r2SCAN+rVV10 run on K4La3PrSe8 [R-3m] finished: electron mass (in the ab plane) = 0.66 m_e, electron mass (along c) = 0.77 m_e
HSE06 hybrid DFT run on YPt6Sb [P4/mmm] finished: calculated band gap = 0.0 eV
r2SCAN + spin-orbit coupling run on C₂₈H₃₂ClCuN₈S₄ [No. 82] finished: r2SCAN gap with the coupling = 2.71 eV
r2SCAN+rVV10 run on Tl₃PrTm₂Se₆ [No. 12] finished: hole mass (normal to the ab plane) = 0.17 m_e, hole mass (along a) = 0.44 m_e, hole mass (along b) = 0.44 m_e
r2SCAN meta-GGA run on TiCoRuGe [No. 216] finished: volume = 13 Å³/atom
r2SCAN meta-GGA run on Hf6MoAl [I4/mmm] finished: resistivity times mean free path along worst axis = 25.8 ×10⁻¹⁶ Ω m²
r2SCAN meta-GGA run on VRh4Zn2Ga [P4/mmm] finished: absorption of a small sphere in water (400 to 700 nm) = 8.3 μm²/μm³, absorption of a small sphere in water (700 to 1350 nm) = 3.5 μm²/μm³
r2SCAN shifted to the HSE06 gap run on CuMoO₄ [No. 63] finished: refractive index at 589 nm (along a) = 2.07, refractive index at 589 nm (along b) = 2.04, refractive index at 589 nm (along c) = 2.15
r2SCAN meta-GGA run on LaNiIrGe₂ [No. 119] finished: net moment = 0.2 μB/atom
r2SCAN meta-GGA run on BaMgRhAl₂ [No. 123] finished: permittivity at 633 nm (ε1) = 11, permittivity at 633 nm (ε2) = 14
r2SCAN meta-GGA run on LiBi₂InO₆ [No. 146] finished: mean electron mass = 1.40 m_e
r2SCAN meta-GGA run on MoCo₂Pt [No. 119] finished: log moment slope with log volume = 1.82, hydrostatic bulk modulus = 231 GPa
r2SCAN+rVV10 run on Y₂Te₃ [No. 2] finished: volume = 35 Å³/atom
HSE06 hybrid DFT run on Nd2AlVO6 [P21/c] (remark: 4f levels left out) finished: calculated least direct gap = 2.96 eV
r2SCAN meta-GGA run on BaAg₂SiSeS₃ [No. 1] finished: r2SCAN gap without the coupling = 1.23 eV
r2SCAN meta-GGA run on BeGaAlSe4 [I-4] finished: nearest neighbours (Be–Se) = 2.27 Å, nearest neighbours (Al–Se) = 2.41 Å, nearest neighbours (Ga–Se) = 2.41 Å
r2SCAN meta-GGA run on SrPd₂Zn₉ [No. 141] finished: resistivity times mean free path along worst axis = 16.6 ×10⁻¹⁶ Ω m²
r2SCAN meta-GGA run on Sc₆AlAs₂Se₃ [No. 12] finished: electrons per atom (filled shells, Sc 3d) = 1.9, band centre from the Fermi level (filled shells, Sc 3d) = -2.81 eV, electrons per atom (filled shells, Al 3p) = 2.6, band centre from the Fermi level (filled shells, Al 3p) = -1.45 eV, electrons per atom (filled shells, As 4s) = 1.6, band centre from the Fermi level (filled shells, As 4s) = -11.50 eV
r2SCAN meta-GGA run on Ba₅RhAu₂ [No. 15] finished: energy of formation = -0.5 eV/atom
r2SCAN shifted to the HSE06 gap run on NH4PbCl3 [R3] finished: refractive index at long wavelengths = 1.83, electronic permittivity = 3.36, refractive index at 589 nm = 1.90, birefringence at long wavelengths = 0.047, birefringence at 589 nm = 0.058, Abbe number = 16
r2SCAN meta-GGA run on Bi₂CuIrO₈ [No. 65] finished: volume = 12 Å³/atom
r2SCAN meta-GGA run on Sr2Cu4GaSi3 [P-4m2] finished: interband ε2 (0.5 eV) = 45, interband ε2 (0.75 eV) = 29, interband ε2 (1 eV) = 18, interband ε2 (1.25 eV) = 19, interband ε2 (1.5 eV) = 16, interband ε2 (2 eV) = 9.3
HSE06 hybrid DFT run on Cu₅Sn₂S₇ [No. 9] finished: calculated band gap with spin-orbit coupling = 0.00 eV; vs expt.: Cu5Sn2S7 (C2): optical gap 1.45 eV (film, 298 K, slight Cu2-xS impurity, Tauc plot)
r2SCAN+rVV10 run on In₆SnBi₄ [No. 187] finished: absorption of a small sphere in water (400 to 700 nm) = 7.3 μm²/μm³, absorption of a small sphere in water (700 to 1350 nm) = 1.8 μm²/μm³